First-principles data

Crystal & System & Functional & Remark & Thermochemical threshold energy at 0 K [eV] \\
\hline
dissociative electron ionisation of an isolated Pt(CO)$_2$(OH$_2$) molecule into Pt(CO)$_2$⁺, neutral H$_2$O and 2 outgoing electrons & - & PBE0-D3(BJ)//ωB97X-D3(BJ) & not checked against measurements & 9.14 \\
gas-phase dissociative ionization e⁻ + WO2Me2 → W(O)Me2 + O⁺ + 2 e⁻ & - & CCSD(T)//ωB97X-D3(BJ) & not checked against measurements; a large triples correction; a ground state's spin is unsure & 21.25 \\
dissociative ionization of gas-phase GeH$_2$Br$_2$ by electron impact to give GeHBr$_2$⁺ + H + 2e⁻ & - & CCSD(T)//ωB97X-D3(BJ) & not checked against measurements & 11.30 \\
dissociative electron attachment to gas-phase CHFBrI yielding CFBrI⁻ + H & - & PBE0-D3(BJ)//ωB97X-D3(BJ) & not checked against measurements & 1.60 \\
gas-phase dissociative ionization e⁻ + GaH(OMe) → Ga(OMe)⁺ + H + 2 e⁻ & - & CCSD(T)//ωB97X-D3(BJ) & not checked against measurements & 10.15 \\
dissociative attachment of a free electron to an isolated CBr molecule to form C⁻ and Br & - & CCSD(T)//ωB97X-D3(BJ) & not checked against measurements & 2.08 \\
gas-phase dissociative electron attachment e⁻ + SiH2(NMe3) → SiH(NMe3)⁻ (as loosely held pieces) + H & - & PBE0-D3(BJ)//ωB97X-D3(BJ) & not checked against measurements; a ground state's spin is unsure & 3.02 \\
gas-phase dissociative electron attachment e⁻ + P(iPr)Cl2 → P(iPr)Cl⁻ + Cl & - & r2SCAN-D4//ωB97X-D3(BJ) & not checked against measurements & 2.33 \\
the gas-phase dissociative electron attachment e⁻ + Ru(CNMe) → Ru + CNMe⁻ (as loosely held pieces) & CNMe: methyl isocyanide & ωB97M-V//ωB97X-D3(BJ) & not checked against measurements; an atom's spin-orbit lowering may be too small & 1.97 \\
dissociative ionization of gas-phase GaClBr by electron impact to give GaBr⁺ + Cl + 2e⁻ & - & CCSD(T)//ωB97X-D3(BJ) & not checked against measurements & 11.64 \\
gas-phase dissociative ionization e⁻ + TiCl4(SMe2) → TiCl4⁺ + Me2S + 2 e⁻ & - & PBE0-D3(BJ)//ωB97X-D3(BJ) & not checked against measurements & 11.72 \\
the gas-phase dissociative electron attachment e⁻ + LuMe3 → LuMe2⁻ + CH3 & - & CCSD(T)//ωB97X-D3(BJ) & not checked against measurements & 1.60 \\
the gas-phase dissociative ionization e⁻ + MoF2Cl → MoF2 + Cl⁺ + 2 e⁻ & - & B2GP-PLYP-D3(BJ)//ωB97X-D3(BJ) & not checked against measurements & 17.04 \\
gas-phase ion-pair formation e⁻ + Ti(NMe2)2(OH)2 → Ti(NMe2)2(OH)⁺ + OH⁻ + e⁻ & - & r2SCAN-D4//ωB97X-D3(BJ) & not checked against measurements & 9.10 \\
the gas-phase dissociative ionization e⁻ + PtBr(CO) → Pt(CO)⁺ + Br + 2 e⁻ & - & ωB97M-V//ωB97X-D3(BJ) & not checked against measurements & 11.62 \\
dissociative electron ionisation of isolated Y(SH) (products: Y, SH⁺, 2 e⁻) & - & CCSD(T)//ωB97X-D3(BJ) & not checked against measurements; an atom's spin-orbit lowering may be too small & 14.28 \\